Relaxed structures from a DFT study of one Nb atom on free-standing monolayer 1H-MoSe2 with a vacancy of one Mo and three of its Se neighbours (cut from the upper face)

They can include metastable forms and reference structures, such as a clean host or a free molecule. Learned potentials proposed many of the starting structures, and made any amorphous part.

A slab (Mo26NbSe51, net moment 3 μB), relaxed in r2SCAN+rVV10:
78
Lattice="14.8664 8.5831 0 -14.8664 8.5831 0 0 0 17" pbc="T T F"
Se 9.945 7.664 6.718
Se -6.613 13.329 6.736
Se -3.241 13.334 6.717
Se -3.223 1.939 6.779
Se -1.59 4.696 6.844
Se 4.869 4.681 6.806
Se -4.959 4.75 6.805
Se -6.647 7.605 6.817
Se -3.301 7.588 6.794
Se 0 7.57 6.838
Se 3.279 7.578 6.817
Se 6.587 7.605 6.758
Se -8.361 10.43 6.806
Se -4.969 10.456 6.759
Se -1.64 10.466 6.784
Se 1.652 10.468 6.805
Se 4.939 10.483 6.793
Se 8.262 10.484 6.784
Se 0.083 13.375 6.777
Se 3.288 13.409 6.844
Se 6.572 13.352 6.838
Se 1.607 4.663 6.906
Se -10.007 7.615 6.906
Se -12.113 10.154 6.878
Se -1.333 16.376 7.154
Nb -14.17 8.963 8.219
Mo 6.591 5.684 8.399
Mo 8.27 8.547 8.412
Mo -4.961 8.562 8.439
Mo 4.951 8.56 8.439
Mo 11.567 8.598 8.369
Mo -6.632 11.42 8.399
Mo -3.313 11.443 8.411
Mo -0.002 11.444 8.447
Mo 9.927 11.415 8.447
Mo -4.91 14.312 8.366
Mo -1.621 14.271 8.368
Mo -1.636 2.83 8.525
Mo -6.609 5.696 8.474
Mo -3.298 5.688 8.465
Mo -0.004 5.682 8.537
Mo 3.28 5.687 8.504
Mo -8.284 8.552 8.504
Mo -1.663 8.565 8.453
Mo 1.645 8.566 8.475
Mo -10.019 11.363 8.475
Mo 3.295 11.437 8.465
Mo 6.603 11.414 8.452
Mo 1.646 14.306 8.523
Mo 4.934 14.294 8.536
Mo 1.604 2.907 8.687
Mo -11.529 8.491 8.689
Se 9.97 7.603 10.042
Se -6.581 13.348 10.024
Se -3.281 13.388 10.043
Se -4.951 4.728 10.116
Se 4.971 4.714 10.092
Se -6.586 7.612 10.125
Se -3.316 7.613 10.107
Se -0.021 7.641 10.138
Se 3.316 7.627 10.125
Se 6.62 7.585 10.067
Se 8.266 10.441 10.086
Se 11.572 10.4 10.116
Se -8.281 10.502 10.091
Se -4.971 10.495 10.067
Se -1.675 10.492 10.086
Se 1.636 10.487 10.116
Se 4.952 10.459 10.108
Se 6.622 13.299 10.137
Se -0.058 13.375 10.114
Se -0.057 1.795 10.18
Se -1.686 4.723 10.165
Se 3.262 13.317 10.165
Se 1.541 16.189 10.182
Se 1.646 4.836 10.282
Se -9.838 7.562 10.283
Se -11.546 10.481 10.271

A slab (Mo26NbSe51, net moment 5 μB), relaxed in r2SCAN+rVV10:
78
Lattice="14.8664 8.5831 0 -14.8664 8.5831 0 0 0 17" pbc="T T F"
Se -13.222 7.731 6.693
Se 13.213 7.732 6.693
Se -3.293 13.362 6.842
Se -0.005 13.38 6.817
Se 3.283 13.362 6.842
Se -3.241 1.923 6.937
Se 3.232 1.923 6.936
Se -8.255 4.783 6.918
Se 8.246 4.784 6.918
Se -6.601 7.647 6.946
Se 6.592 7.648 6.946
Se -9.927 7.684 6.874
Se 9.918 7.685 6.875
Se -8.274 10.509 6.931
Se -4.944 10.494 6.939
Se 4.935 10.495 6.94
Se 8.265 10.509 6.932
Se -1.61 4.68 7.005
Se 1.601 4.681 7.005
Se -4.939 4.778 6.956
Se 4.929 4.778 6.956
Se -3.28 7.619 6.982
Se -0.005 7.588 7.012
Se 3.271 7.62 6.982
Se -1.629 10.497 6.962
Se 1.619 10.497 6.962
Mo -1.638 14.454 8.396
Mo 1.628 14.454 8.397
Nb -0.004 17.005 8.427
Mo -9.958 5.763 8.521
Mo 9.949 5.763 8.521
Mo -11.642 8.543 8.492
Mo 11.633 8.543 8.493
Mo -4.945 2.857 8.596
Mo 4.936 2.857 8.594
Mo -6.614 5.735 8.595
Mo -3.289 5.697 8.633
Mo 3.279 5.697 8.633
Mo 6.604 5.735 8.595
Mo -8.285 8.601 8.58
Mo -4.951 8.596 8.612
Mo -1.646 8.597 8.642
Mo 1.637 8.597 8.643
Mo 4.942 8.596 8.613
Mo 8.276 8.601 8.581
Mo -6.605 11.461 8.582
Mo -3.285 11.49 8.572
Mo -0.005 11.543 8.586
Mo 3.275 11.491 8.573
Mo 6.595 11.461 8.583
Mo -1.604 2.764 8.655
Mo 1.595 2.764 8.654
Mo -0.005 5.655 8.673
Se -3.206 13.494 10.148
Se 3.196 13.494 10.149
Se -0.005 13.723 10.141
Se -0.004 1.612 10.23
Se -8.317 4.805 10.214
Se 8.308 4.805 10.214
Se -10.017 7.634 10.193
Se 10.008 7.633 10.194
Se -11.6 10.387 10.228
Se 11.592 10.387 10.229
Se -8.262 10.503 10.243
Se -4.937 10.538 10.243
Se 4.927 10.538 10.244
Se 8.253 10.503 10.244
Se -1.667 4.667 10.307
Se 1.658 4.667 10.306
Se -4.969 4.757 10.264
Se 4.959 4.756 10.263
Se -6.634 7.646 10.25
Se -3.309 7.631 10.283
Se -0.005 7.619 10.303
Se 3.299 7.631 10.283
Se 6.625 7.646 10.251
Se -1.64 10.574 10.256
Se 1.63 10.574 10.257

A slab (Mo26NbSe51, net moment 3 μB), relaxed in r2SCAN+rVV10:
78
Lattice="14.8664 8.5831 0 -14.8664 8.5831 0 0 0 17" pbc="T T F"
Se -3.383 13.304 6.717
Se -0.001 13.324 6.729
Se 3.382 13.304 6.716
Se -13.267 7.717 6.82
Se -9.919 7.664 6.835
Se 9.917 7.664 6.836
Se 13.266 7.717 6.821
Se -3.237 1.926 6.887
Se 3.235 1.926 6.887
Se -8.223 4.763 6.862
Se -4.926 4.769 6.914
Se 4.924 4.769 6.914
Se 8.222 4.763 6.862
Se -6.6 7.629 6.892
Se -3.276 7.622 6.933
Se 3.274 7.622 6.933
Se 6.598 7.629 6.892
Se -8.282 10.488 6.884
Se -4.965 10.462 6.875
Se -1.615 10.486 6.908
Se 1.613 10.486 6.908
Se 4.963 10.462 6.875
Se 8.28 10.488 6.884
Se -1.616 4.711 6.957
Se 1.614 4.711 6.957
Se -0.001 7.589 6.975
Mo -1.734 14.304 8.312
Mo 1.732 14.304 8.312
Mo -6.601 5.722 8.547
Mo 6.599 5.722 8.547
Mo -11.584 8.567 8.477
Mo -8.275 8.576 8.535
Mo 8.273 8.576 8.535
Mo 11.582 8.567 8.477
Mo -6.614 11.44 8.525
Mo 6.611 11.44 8.525
Mo -3.303 11.463 8.495
Mo 3.301 11.463 8.495
Mo -0.001 11.56 8.525
Mo -4.939 14.31 8.464
Mo 4.937 14.31 8.464
Mo -1.681 2.833 8.633
Mo 1.678 2.833 8.633
Mo -3.284 5.712 8.588
Mo -0.001 5.66 8.634
Mo 3.282 5.712 8.588
Mo -4.956 8.58 8.56
Mo -1.645 8.598 8.6
Mo 1.643 8.597 8.6
Mo 4.954 8.58 8.56
Mo -9.93 11.426 8.553
Mo 9.928 11.427 8.553
Nb 0 16.352 8.783
Se -0.001 1.53 9.846
Se -3.253 13.423 10.094
Se 3.251 13.423 10.094
Se -0.001 13.977 10.123
Se -4.966 4.751 10.216
Se 4.964 4.751 10.215
Se -9.987 7.595 10.156
Se -6.628 7.629 10.206
Se -3.311 7.641 10.241
Se 3.309 7.641 10.241
Se 6.626 7.629 10.206
Se 9.985 7.595 10.156
Se -11.56 10.387 10.223
Se 11.558 10.387 10.223
Se -8.257 10.483 10.195
Se -4.941 10.519 10.183
Se 4.939 10.519 10.183
Se 8.255 10.483 10.195
Se -1.637 10.59 10.194
Se 1.636 10.59 10.194
Se -6.574 13.362 10.162
Se 6.572 13.362 10.162
Se -1.683 4.705 10.283
Se 1.681 4.704 10.283
Se -0.001 7.627 10.264

A slab (Mo26NbSe51, net moment 3 μB), relaxed in r2SCAN+rVV10:
78
Lattice="14.8664 8.5831 0 -14.8664 8.5831 0 0 0 17" pbc="T T F"
Se 1.844 16.075 6.566
Se -9.724 7.547 6.671
Se 3.361 13.246 6.78
Se 0.02 13.344 6.809
Se 2.938 1.856 6.929
Se -4.908 4.754 6.93
Se 8.246 4.785 6.926
Se -6.54 7.625 6.884
Se 6.587 7.599 6.941
Se 9.953 7.69 6.925
Se 4.962 10.442 6.909
Se -8.346 10.5 6.893
Se -4.968 10.503 6.912
Se -1.657 10.508 6.945
Se 1.629 10.474 6.932
Se 8.292 10.45 6.932
Se 6.692 13.279 6.85
Se -3.279 13.375 6.87
Se -3.216 1.957 6.962
Se -1.603 4.738 7.014
Se 4.865 4.726 6.956
Se 1.561 4.824 6.968
Se -3.271 7.633 6.951
Se -0.019 7.638 7.002
Se 3.274 7.619 6.977
Se 13.637 7.987 7.667
Mo -11.377 8.313 8.317
Mo 1.759 14.326 8.337
Nb -13.836 9.139 8.394
Mo 5.002 14.267 8.434
Mo -6.588 5.713 8.544
Mo -8.25 8.549 8.495
Mo 3.312 11.444 8.545
Mo -1.614 14.32 8.456
Mo -4.947 2.856 8.603
Mo -3.296 5.731 8.618
Mo 3.254 5.719 8.646
Mo 6.565 5.689 8.588
Mo 9.952 5.761 8.559
Mo -4.945 8.596 8.575
Mo -1.663 8.626 8.628
Mo 1.638 8.609 8.634
Mo 4.949 8.575 8.602
Mo 8.252 8.55 8.603
Mo 11.514 8.66 8.616
Mo -10.056 11.355 8.551
Mo -6.648 11.434 8.551
Mo 6.621 11.414 8.553
Mo -3.32 11.486 8.573
Mo 0.006 11.506 8.563
Mo -1.66 2.878 8.714
Mo 1.485 3.091 8.725
Mo -0.017 5.754 8.696
Se -9.907 7.536 10.142
Se -11.795 10.175 10.099
Se 3.303 13.444 10.113
Se 0.09 13.578 10.115
Se 4.904 4.66 10.233
Se -4.982 4.774 10.243
Se -6.623 7.631 10.195
Se -8.346 10.449 10.172
Se -4.984 10.518 10.22
Se 4.951 10.513 10.228
Se 8.243 10.477 10.238
Se -1.654 10.581 10.243
Se 1.65 10.565 10.239
Se -6.596 13.344 10.202
Se 6.598 13.343 10.167
Se -3.225 13.437 10.193
Se -0.07 1.835 10.333
Se -1.702 4.779 10.329
Se 6.588 7.591 10.254
Se 9.924 7.618 10.264
Se -3.325 7.659 10.268
Se -0.023 7.703 10.313
Se 3.305 7.653 10.282
Se 11.535 10.475 10.316
Se 1.638 4.862 10.434

A slab (Mo26NbSe51, net moment 3 μB), relaxed in r2SCAN+rVV10:
78
Lattice="14.8664 8.5831 0 -14.8664 8.5831 0 0 0 17" pbc="T T F"
Se -8.263 4.77 6.736
Se -9.953 7.688 6.716
Se 3.232 13.358 6.716
Se 3.215 1.963 6.777
Se -4.878 4.705 6.807
Se 1.583 4.721 6.844
Se 4.949 4.775 6.805
Se 8.284 4.793 6.838
Se -6.596 7.63 6.759
Se -3.288 7.603 6.817
Se -0.009 7.595 6.838
Se 3.292 7.614 6.794
Se 6.638 7.629 6.817
Se -8.271 10.508 6.784
Se -4.948 10.508 6.794
Se -1.661 10.492 6.805
Se 1.631 10.491 6.784
Se 4.961 10.48 6.759
Se 8.352 10.455 6.807
Se -3.298 13.435 6.844
Se -0.093 13.4 6.777
Se -2.763 1.595 6.877
Se -1.617 4.689 6.906
Se 9.998 7.639 6.906
Se -13.544 7.819 7.154
Nb -0.706 0.408 8.217
Mo 4.93 2.855 8.447
Mo -6.6 5.708 8.4
Mo -9.966 5.754 8.365
Mo -11.575 8.622 8.367
Mo -8.279 8.571 8.411
Mo -4.96 8.585 8.439
Mo 4.951 8.586 8.439
Mo 6.623 11.445 8.4
Mo -0.008 11.469 8.447
Mo 3.304 11.468 8.411
Mo 1.612 14.296 8.366
Mo -4.856 2.804 8.475
Mo 1.626 2.852 8.523
Mo -3.289 5.711 8.505
Mo -0.006 5.705 8.536
Mo 3.289 5.713 8.464
Mo 6.6 5.72 8.475
Mo 9.922 5.735 8.536
Mo -1.654 8.591 8.475
Mo 1.654 8.59 8.453
Mo 8.276 8.576 8.505
Mo -6.612 11.439 8.453
Mo -3.303 11.461 8.464
Mo -1.657 14.332 8.522
Mo -1.614 2.933 8.688
Mo 11.52 8.514 8.688
Se -8.295 4.789 10.025
Se -9.98 7.627 10.042
Se 3.271 13.412 10.042
Se -4.98 4.739 10.092
Se 4.941 4.752 10.116
Se -6.629 7.609 10.067
Se 3.306 7.637 10.108
Se 6.577 7.637 10.125
Se -3.325 7.652 10.125
Se 0.012 7.665 10.138
Se -11.582 10.423 10.113
Se -8.276 10.465 10.086
Se -4.961 10.484 10.108
Se -1.645 10.511 10.116
Se 1.666 10.517 10.086
Se 4.962 10.519 10.067
Se 8.273 10.526 10.092
Se -6.632 13.323 10.138
Se 0.049 13.401 10.113
Se 0.048 1.82 10.18
Se 1.677 4.745 10.164
Se -3.271 13.341 10.164
Se -1.552 16.214 10.18
Se -3.329 1.922 10.272
Se -1.655 4.862 10.284
Se 9.829 7.585 10.284

A slab (Mo26NbSe51, net moment 3 μB), relaxed in r2SCAN+rVV10:
78
Lattice="14.8664 8.5831 0 -14.8664 8.5831 0 0 0 17" pbc="T T F"
Se -13.218 7.718 6.693
Se 13.216 7.718 6.693
Se -3.289 13.349 6.843
Se 3.287 13.349 6.843
Se -0.001 13.365 6.818
Se -3.238 1.91 6.937
Se 3.236 1.91 6.937
Se -8.252 4.77 6.92
Se 8.25 4.77 6.92
Se -6.598 7.634 6.947
Se 6.596 7.634 6.947
Se -9.924 7.671 6.876
Se 9.922 7.671 6.876
Se -8.27 10.496 6.933
Se -4.941 10.481 6.941
Se 4.939 10.481 6.941
Se 8.268 10.496 6.933
Se -1.607 4.668 7.006
Se 1.605 4.668 7.005
Se -4.936 4.765 6.957
Se 4.934 4.765 6.957
Se -3.277 7.606 6.983
Se -0.001 7.574 7.013
Se 3.275 7.606 6.983
Se -1.625 10.482 6.963
Se 1.623 10.482 6.963
Mo -1.634 14.44 8.397
Mo 1.632 14.441 8.397
Nb -0.001 16.992 8.427
Mo -9.955 5.75 8.522
Mo 9.953 5.75 8.522
Mo -11.639 8.53 8.493
Mo 11.637 8.53 8.493
Mo -6.611 5.721 8.597
Mo -3.286 5.684 8.634
Mo 3.284 5.684 8.634
Mo 6.609 5.721 8.597
Mo -8.281 8.588 8.582
Mo -4.948 8.583 8.614
Mo -1.643 8.583 8.644
Mo 1.641 8.583 8.644
Mo 4.946 8.583 8.614
Mo 8.28 8.588 8.582
Mo -9.927 11.427 8.596
Mo -6.601 11.448 8.584
Mo 6.599 11.448 8.584
Mo 9.925 11.427 8.596
Mo -3.281 11.477 8.574
Mo -0.001 11.527 8.588
Mo 3.279 11.477 8.574
Mo -1.601 2.751 8.654
Mo 1.598 2.751 8.654
Mo -0.001 5.641 8.674
Se -0.001 13.708 10.141
Se -0.001 1.599 10.23
Se -10.015 7.621 10.195
Se 10.013 7.62 10.195
Se -11.598 10.374 10.229
Se 11.595 10.374 10.229
Se -8.259 10.49 10.245
Se -4.933 10.525 10.245
Se 4.931 10.525 10.245
Se 8.257 10.49 10.245
Se -6.555 13.375 10.215
Se 6.552 13.375 10.215
Se -3.201 13.48 10.15
Se 3.199 13.48 10.15
Se -4.965 4.743 10.265
Se -1.663 4.654 10.307
Se 1.661 4.654 10.307
Se 4.963 4.743 10.265
Se -6.631 7.632 10.252
Se -3.305 7.617 10.284
Se -0.001 7.606 10.303
Se 3.303 7.617 10.284
Se 6.629 7.632 10.252
Se -1.637 10.559 10.258
Se 1.635 10.559 10.258

A slab (Mo26NbSe51, net moment 3 μB), relaxed in r2SCAN+rVV10:
78
Lattice="14.8664 8.5831 0 -14.8664 8.5831 0 0 0 17" pbc="T T F"
Se -9.848 7.57 6.565
Se -6.597 7.617 6.717
Se -5.009 10.492 6.746
Se 4.96 10.456 6.731
Se -0.038 13.334 6.684
Se 3.276 13.302 6.67
Se 6.649 13.294 6.686
Se -3.318 13.368 6.735
Se 1.541 16.188 6.667
Se -4.903 4.728 6.76
Se 4.865 4.714 6.827
Se 8.247 4.781 6.797
Se -3.297 7.614 6.772
Se -0.022 7.625 6.832
Se 3.287 7.614 6.805
Se 6.607 7.591 6.78
Se 10.013 7.653 6.806
Se 8.326 10.443 6.756
Se -8.389 10.5 6.766
Se -1.683 10.482 6.762
Se 1.633 10.464 6.756
Se -3.072 1.871 6.886
Se 2.905 1.863 6.9
Se -1.582 4.72 6.887
Se 1.562 4.818 6.857
Mo -11.46 8.322 8.274
Mo 1.651 14.29 8.286
Mo 4.964 14.274 8.303
Mo -4.909 2.834 8.437
Mo 4.795 2.781 8.448
Mo -6.602 5.696 8.365
Mo 6.568 5.691 8.448
Mo -8.298 8.541 8.353
Mo 8.276 8.548 8.426
Mo -4.976 8.581 8.398
Mo -1.682 8.609 8.447
Mo 4.961 8.586 8.424
Mo -6.668 11.423 8.411
Mo 3.304 11.446 8.381
Mo 6.628 11.413 8.371
Mo -3.346 11.454 8.397
Mo -0.011 11.453 8.397
Mo -1.621 14.225 8.384
Mo -4.913 14.32 8.44
Mo -3.31 5.728 8.454
Mo 3.268 5.746 8.505
Mo 1.643 8.604 8.456
Mo 11.583 8.606 8.543
Nb 0.984 0.616 8.605
Mo -0.02 5.781 8.565
Mo -1.589 2.944 8.664
Mo 1.5 3.156 8.682
Se -1.142 16.399 9.332
Se -9.919 7.523 10.031
Se -6.643 7.608 10.022
Se -8.353 10.432 10.043
Se 4.964 10.517 10.049
Se 6.595 13.33 9.997
Se 0.076 13.402 10.037
Se 3.291 13.41 9.986
Se 4.909 4.688 10.106
Se -4.992 4.756 10.068
Se 6.601 7.612 10.087
Se 9.932 7.637 10.129
Se -3.353 7.659 10.09
Se -0.031 7.739 10.15
Se 3.322 7.69 10.116
Se -11.801 10.198 10.069
Se -5.003 10.487 10.058
Se -1.681 10.538 10.067
Se 1.652 10.538 10.069
Se 8.261 10.477 10.055
Se -6.611 13.331 10.073
Se -3.242 13.357 10.075
Se -3.31 1.927 10.191
Se -1.725 4.871 10.22
Se 1.663 4.971 10.328
Se -0.033 2.143 10.435

A slab (Mo26NbSe51, net moment 3 μB), relaxed in r2SCAN+rVV10:
78
Lattice="14.8664 8.5831 0 -14.8664 8.5831 0 0 0 17" pbc="T T F"
Se -4.911 4.723 6.742
Se -8.286 4.784 6.697
Se -6.625 7.639 6.716
Se 3.289 7.611 6.748
Se -10.011 7.699 6.694
Se -8.283 10.514 6.736
Se -4.948 10.511 6.748
Se 1.62 10.499 6.736
Se 4.938 10.499 6.716
Se 8.32 10.473 6.742
Se 3.194 13.403 6.693
Se 3.18 1.939 6.772
Se -1.598 4.617 6.849
Se 1.587 4.686 6.805
Se 4.95 4.773 6.756
Se 8.3 4.806 6.784
Se -3.292 7.595 6.755
Se -0.012 7.574 6.784
Se 6.643 7.636 6.755
Se 10.069 7.658 6.849
Se -13.486 7.786 6.771
Se -1.659 10.493 6.755
Se -3.266 13.448 6.805
Se -0.09 13.442 6.77
Se -3 1.732 6.856
Mo -9.987 5.765 8.327
Mo -11.689 8.595 8.347
Mo 1.577 14.407 8.346
Mo -4.89 2.823 8.412
Mo 4.927 2.861 8.405
Mo -6.619 5.717 8.357
Mo -3.293 5.688 8.425
Mo 3.291 5.704 8.418
Mo 6.608 5.73 8.416
Mo -8.308 8.589 8.367
Mo -4.967 8.579 8.386
Mo -1.659 8.578 8.416
Mo 1.644 8.584 8.403
Mo 4.953 8.594 8.386
Mo 8.294 8.59 8.425
Mo -6.613 11.449 8.403
Mo -3.295 11.463 8.418
Mo -0.014 11.469 8.404
Mo 3.274 11.483 8.367
Mo 6.606 11.456 8.357
Mo 1.562 2.826 8.507
Mo -0.004 5.673 8.477
Mo 9.951 5.749 8.477
Mo -1.666 14.4 8.506
Nb -0.156 0.09 8.573
Mo -1.549 2.779 8.602
Mo 11.685 8.535 8.601
Se -8.313 4.799 9.987
Se -4.982 4.751 10.037
Se -10.026 7.643 9.996
Se -6.648 7.62 10.017
Se -8.279 10.478 10.043
Se 1.653 10.513 10.043
Se 4.943 10.529 10.018
Se 8.26 10.522 10.037
Se 3.234 13.444 9.995
Se 1.675 4.741 10.124
Se 4.949 4.76 10.067
Se 8.251 4.764 10.08
Se -3.325 7.623 10.059
Se 0 7.638 10.08
Se 3.307 7.639 10.053
Se 6.602 7.651 10.059
Se -11.6 10.435 10.063
Se -4.962 10.482 10.052
Se -1.649 10.5 10.066
Se -3.268 13.345 10.123
Se 0.029 13.411 10.063
Se -3.298 1.903 10.179
Se -1.668 4.758 10.156
Se 9.912 7.648 10.155
Se 0.069 1.864 10.307
Se -1.58 16.174 10.306
